LAK on r2SCAN geometries run on amorphous InGaZnO4, O atom (bonded to 3 In and 1 Zn; 2.76 Å from the defect) at interstitial H (charge -1; as H on metal; nearest metals Zn at 1.7 Å, In at 1.9 Å, Zn at 2.7 Å, In at 2.9 Å and Ga at 3.3 Å) (remark: such values missed their lab check; a learned potential made the glass; usually not the lowest form at this charge; includes a lasting rearrangement of the glass) finished: C_Q (e²qQ/h) of ¹⁷O = 2.35 MHz
HSE06 on r2SCAN geometries run on a-InZnO (In:Zn = 2:1), O atom (neighbours Zn at 1.97 Å (which has 4 O), In at 2.16 Å (7 O), In at 2.18 Å (5 O), In at 2.21 Å (5 O); 2.51 Å from the defect) at interstitial H (charge -1; as H on metal; nearest metals In at 1.9 Å, In at 1.9 Å, In at 3.0 Å, In at 3.1 Å and In at 3.4 Å) (remark: such values missed their lab check; a learned potential made the glass; the structure isn't a minimum in HSE06; usually not the lowest form at this charge) finished: C_Q (e²qQ/h) of ¹⁷O = 1.44 MHz, ηQ = 0.31
r2SCAN run on Ga₂O₃ with an amorphous structure, O atom (bonded to 3 Ga; 3.58 Å from the defect) at an O vacancy (charge +2; the missing O was bonded to 3 Ga; nearest metals Ga at 1.7 Å, Ga at 2.0 Å, Ga at 2.0 Å, Ga at 3.0 Å and Ga at 3.5 Å) (remark: such values missed their lab check; a learned potential made the glass; includes a lasting rearrangement of the glass) finished: C_Q (e²qQ/h) of ¹⁷O = 4.38 MHz, ηQ = 0.27
r2SCAN run on amorphous mixed oxide of indium, gallium and zinc in the atomic proportions 4:2:3, O atom (bonded to 1 In, 1 Ga and 1 Zn; 2.71 Å from the defect) at interstitial H (charge -1; as a hydroxyl; nearest metals Zn at 2.3 Å, Zn at 2.3 Å, Zn at 2.5 Å, In at 2.7 Å and In at 3.1 Å) (remark: such values missed their lab check; a learned potential made the glass; it may ionize in a larger cell; metals trap two of the electrons, and in HSE06 such forms are almost never as stable as charge +1) finished: C_Q (e²qQ/h) of ¹⁷O = 4.71 MHz, ηQ = 0.48
LAK on r2SCAN geometries run on amorphous mixed oxide of indium, gallium and zinc in the atomic proportions 2:2:1, O atom (bonded to 2 In and 1 Ga; 1.91 Å from the defect) at interstitial H (charge +1; as a hydroxyl; nearest metals In at 2.6 Å, Ga at 2.6 Å, In at 2.7 Å, Ga at 2.7 Å and Ga at 3.0 Å) (remark: such values missed their lab check; a learned potential made the glass) finished: C_Q (e²qQ/h) of ¹⁷O = 3.05 MHz
r2SCAN run on amorphous mixed oxide of indium, gallium and zinc in the atomic proportions 3:1:2, O atom (bonded to 1 Ga and 3 Zn; 3.61 Å from the defect) at interstitial H (charge -1; as a hydroxyl; nearest metals In at 2.4 Å, In at 2.5 Å, Ga at 2.6 Å, Zn at 2.7 Å and Zn at 2.8 Å) (remark: such values missed their lab check; a learned potential made the glass; metals trap two of the electrons, and in HSE06 such forms are almost never as stable as charge +1) finished: C_Q (e²qQ/h) of ¹⁷O = -3.64 MHz, ηQ = 0.52
HSE06 on r2SCAN geometries run on a-InZnO (In:Zn = 1:2), O atom (bonded to 1 In and 3 Zn; 3.91 Å from the defect) at interstitial H (charge -1; as H on metal; nearest metals Zn at 1.6 Å, In at 1.9 Å, Zn at 2.7 Å, Zn at 2.8 Å and Zn at 2.8 Å) (remark: such values missed their lab check; a learned potential made the glass; the structure isn't a minimum in HSE06; usually not the lowest form at this charge) finished: C_Q (e²qQ/h) of ¹⁷O = -1.75 MHz
HSE06 on r2SCAN geometries run on amorphous mixed oxide of indium, gallium and zinc in the atomic proportions 5:1:6, O atom (bonded to 1 Ga and 2 Zn; 2.79 Å from the defect) at an O vacancy (charge +2; the missing O was bonded to 1 In, 1 Ga and 2 Zn; nearest metals In at 2.2 Å, Zn at 2.6 Å, Zn at 2.8 Å, Ga at 2.9 Å and Zn at 3.0 Å) (remark: such values missed their lab check; a learned potential made the glass; the structure isn't a minimum in HSE06) finished: C_Q (e²qQ/h) of ¹⁷O = -3.94 MHz
r2SCAN run on amorphous In-Ga oxide (In:Ga = 3:1), O atom (bonded to 2 In and 2 Ga at 1.86 to 2.20 Å), defect-free, quenched sample 3 (remark: such values missed their lab check; a learned potential made the glass) finished: C_Q (e²qQ/h) of ¹⁷O = 1.92 MHz, ηQ = 0.77